DFT results

tetragonal BaMg2Cd4 in I4/mmm | r2SCAN | formation energy per atom -0.26 eV/atom
trigonal ZrNb5 in P-3m1 | r2SCAN+rVV10 | formation energy per atom 0.06 eV/atom
orthorhombic K2SnSi3O9·H2O in P212121 | r2SCAN | formation energy per atom -2.42 eV/atom
monoclinic indium monosulfide in C2/m | r2SCAN | formation energy per atom -0.69 eV/atom [expt.: InS (Pnnm): formation enthalpy -33.6 kcal/mol (298 K, combustion calorimetry)]